DFT results

Crystal	Symmetry	System	Method	Remark	Result
gas-phase reaction GaMe2(CF3) → GaMe(CF3) + Me	-	-	a collision-limit estimate on ωB97M(2)//PBE0-D3(BJ)	not checked against measurements	log10 of an upper bound on the high-pressure rate constant in s⁻¹ (200 °C) -18.6; log10 of an upper bound on the high-pressure rate constant in s⁻¹ (300 °C) -12.3; log10 of an upper bound on the high-pressure rate constant in s⁻¹ (400 °C) -7.8
gaseous WCl(OH)	-	name: chloro(hydroxo)tungsten	r2SCAN-D4//ωB97X-D3(BJ)	not checked against measurements	anion vertical detachment energy 1.30 eV
Au_6 cluster on a 1T-HfS₂ monolayer	-	lowest-energy 2D structure, lying flat	r2SCAN+rVV10	the flat form isn't level	shortest Au-Au distance within the cluster 2.63 Å; shortest distance to a surface S atom 2.45 Å; net Bader charge on the cluster 0.11 e; net Hirshfeld spin moment on the cluster 0.0 μB; adhesion energy against the free cluster frozen in this shape (positive if bound) 2.54 eV
anatase TiO2	I41/amd	As on Ti's site	r2SCAN meta-GGA	-	Bader charge of the As atom (defect charge +1) 2.93 e